Calculated properties

[ωB97X-D3(BJ)] gaseous Ir(acac)⁻, quartet, anion of: (acetylacetonato)iridium (remark: a ground state's spin is unsure): Hirshfeld charge of the iridium atom = -0.46 e, stockholder (Hirshfeld) charge of the coordinated acetylacetonate = -0.54 e, Ir Hirshfeld spin population = 2.81, Hirshfeld spin population on the acetylacetonato ligand = 0.19
[optB88-vdW//rev-vdW-DF2] reaction Ru(dmpd)2* → Ru(CH3C(CH)CHC(CH2)CH3)(dmpd)* + H* on Ru(0001) precovered with 10.1 H per nm², 1.59 nm² cell, dmpd: 2,4-dimethylpentadienyl (remark: the same calculation in rev-vdW-DF2 missed its lab check on clean surfaces' barriers; the barrier may be too high, as the path starts above the reactants' lowest state; the search may have missed a lower arrangement of the layer; any barrier to entering the layer is left out; only an estimate, as no saddle converged): ETS − E(gas-phase reactant) = -0.06 eV
[PBEsol on rescaled r²SCAN geometries (VASP)] Ge in Fd3̄m, O occupying an interstitial site at a (111) extrinsic fault, net charge 0, measured from its minimum-energy position in the bulk (remark: not checked against measurements): E_seg (2.1 Å from the fault midplane, coordinated by 2 Ge) = -0.060 eV, E_seg (3.3 Å from the fault midplane, coordinated by 2 Ge) = -0.078 eV
[HSE06 on r²SCAN geometries] R3m-phase InGaZnO₄ doped on the In site at Sc/(Sc + In) = 25 at.% (3.1×10²¹ Sc atoms/cm³), non-SOC calculation, crystal with distinct Ga and Zn layers, ordered array of charge-neutral dopants, undoped lattice constants from r2SCAN (remark: not checked against measurements): valence-band shift ΔEv relative to the undoped crystal, aligned at the host cores = 0.005 eV, spectral weight retained by the valence band edge = 99 %, VBM weight on Sc = 0.1 %, doping-induced conduction band edge shift (aligned at the host cores) = 0.285 eV, retained spectral weight at the conduction band minimum (CBM) = 95 %, fraction of the conduction band edge state on scandium = 1.8 %
[r2SCAN] C on Si's site near the interface of SiO2 on the polar faces of 4H-SiC, 0.8 Å into the 4H-SiC from interface 1, the Si face, (0001), of 4H-SiC against SiO2, at a site bonded to 3 C + 1 O (remark: one site in one model; shallow levels aren't counted; includes a wider rearrangement of the stack): equilibrium charge state for EF = E_VBM of 4H-SiC = 2 e, stable defect charge in the n-type limit (EF = E_CBM) of 4H-SiC = -1 e
[RPBE] threefold-coordinated As with a dangling bond (bonded to one Al, one Ga and one In) near the interface of Al₂O₃ on As-terminated (001) In₀.₅Ga₀.₅As, 1.1 Å into the In0.5Ga0.5As from interface 1, the upper As-terminated (001) face of In0.5Ga0.5As against Al2O3, total charge 0, reaction: among the atoms of As• + H2O, a step that breaks O-H and forms As-H (remark: one path at one site in one model; may include a change elsewhere in the stack; not checked against measurements): ΔEIS vs. DB⁰ + H₂O(g) = 0.30 eV
[scalar-relativistic LDA] single gas-phase pair of neutral C and Au atoms, energies in the center-of-mass system, collision at zero impact parameter, lowest state found (remark: not checked against measurements): classical turning point at 1 eV = 1.380 Å, classical turning point at 3 eV = 1.332 Å, classical turning point at 10 eV = 1.222 Å, classical turning point at 30 eV = 1.063 Å, classical turning point at 100 eV = 0.851 Å, classical turning point at 300 eV = 0.657 Å
[PBEsol + Boltzmann transport with a constant relaxation time] CuPSr in P6₃/mmc, structure optimized with r2SCAN (remark: the same calculation in r2SCAN missed its lab check on Hall coefficients for a constant mean free path; it has a gap, or nearly one, in some functional, so may be no metal; the mean Hall coefficient's sign depends on the scattering that is assumed; so anisotropic that a polycrystal's value can lie far from the mean): ordinary RH (B ∥ a, B → 0, 295 K) = 47.9 ×10⁻¹⁰ m³/C, ordinary part of the weak-field Hall coefficient at 295 K for H//c (RH < 0 if electron-like) = 135 ×10⁻¹⁰ m³/C, direction-averaged ordinary low-field Hall coefficient RH at 295 K (negative for electrons) = 77.1 ×10⁻¹⁰ m³/C
[LAK on r²SCAN geometries] amorphous In-Zn oxide (In:Zn = 1:1), O atom (bonded to 3 In and 1 Zn; 3.36 Å from the defect) at an O vacancy holding one H (charge +1; as H on metal; the missing O was bonded to 4 In; nearest metals In at 2.1 Å, In at 2.2 Å, In at 2.2 Å, In at 2.4 Å and Zn at 3.5 Å) (remark: such values missed their lab check; a learned potential made the glass): ¹⁷O NMR quadrupolar coupling parameter C_Q = -3.55 MHz
[r²SCAN+rVV10] amorphous hydrogenated silicon carbonitride (a-SiCN:H) containing 39 at.% hydrogen (Si₃₆N₂₂C₂₈H₅₄ model), reaction Si-H + H2O → Si-OH + H2 of one molecule with one Si-H bond, at one 1.49 Å bond picked for a low transition state, with the attacked Si bonded to 1 H, 2 N and 1 C, and the leaving H to 1 Si, in the product (remark: the glass is a bond-switching model): Si–O distance (attacked atom to the molecule's O) = 1.65 Å
[HSE06 on r²SCAN geometries] amorphous In-Ga-Zn oxide (In:Ga:Zn = 5:1:3), O atom (bonded to 3 In and 1 Zn; 3.83 Å from the defect) at interstitial H (charge +1; as a hydroxyl; nearest metals In at 2.5 Å, In at 2.6 Å, In at 2.7 Å, In at 2.7 Å and In at 3.0 Å) (remark: such values missed their lab check; a learned potential made the glass): ¹⁷O NMR quadrupolar coupling parameter C_Q = 3.78 MHz
[r²SCAN+rVV10] La-doped wurtzite Al₀.₆₇Sc₀.₃₃N with La on 16.7% of cation sites, (0001) film, in-plane biaxial strain 0%, a single quasi-random Al₂₄Sc₁₆La₈N₄₈ configuration (remark: the same calculation in HSE06 missed its lab check): theoretical VBM–CBM gap (counting any defect levels) = 2.48 eV